{"formula": "surface reaction BH₃(ads) + F(ads) → BH₂(ads) + HF(ads) on Ru(0001)", "xc": "RPBE//rev-vdW-DF2", "remark": "not checked against measurements", "energy of reaction with all species adsorbed separately [eV]": 0.69}
{"formula": "ZrO₂:Ti (Pca2₁, Ti on 12.5% of cation sites)", "case": "single-domain (111) epitaxial film at 0% in-plane biaxial strain, single Zr₂₈Ti₄O₆₄ SQS, 1 ∥ long axis, 3 ∥ polarization defined relative to the fluorite phase", "xc": "DFT (PBEsol)", "remark": "not checked against measurements", "effective thin-film piezoelectric coefficient d33,f (substrate-clamped, along the surface normal) [pm/V]": -4.08}